Simulation summary

According to r2SCAN meta-GGA, YPdCu4 (F-43m) has an elastic constant (C11) of 197 GPa, an elastic constant (C12) of 99.6 GPa and an elastic constant (C44) of 44.3 GPa.

According to r2SCAN meta-GGA, WTeS (F-43m) has an absorption of a small sphere in water (400 to 700 nm) of 10 μm²/μm³ and an absorption of a small sphere in water (700 to 1350 nm) of 7.9 μm²/μm³.

At the r2SCAN meta-GGA level, TiMoS3 (P21/m) shows an elastic constant (C11) of 151 GPa, an elastic constant (C12) of 39.7 GPa, an elastic constant (C13) of 61.8 GPa, an elastic constant (C22) of 207 GPa, an elastic constant (C23) of 55.9 GPa and an elastic constant (C33) of 199 GPa.

According to r2SCAN meta-GGA, ZrRuRhZn (Pmmm) has an energy of formation of -0.60 eV per atom.

At the r²SCAN with spin–orbit coupling level, strontium pyrovanadate (C2/m) shows a valence spin splitting of 0.00 meV, a valence spin splitting coefficient α of 0.00 eV Å, a conduction spin splitting of 0.00 meV and a conduction spin splitting coefficient α of 0.00 eV Å.

At the r2SCAN meta-GGA level, NdMnSbO (P4/nmm) shows an electrons per atom (filled shells, Sb 5p) of 4.2, a band centre from the valence band top (filled shells, Sb 5p) of -2.50 eV, an electrons per atom (filled shells, O 2p) of 4.8 and a band centre from the valence band top (filled shells, O 2p) of -4.19 eV.

According to r²SCAN+U, LaY3Ti4O12 (Pm) has a magnetisation of 0.20 T.

According to r2SCAN meta-GGA, ZnGa (C2/m) has a resistivity times mean free path along worst axis of 10.7 ×10⁻¹⁶ Ω m².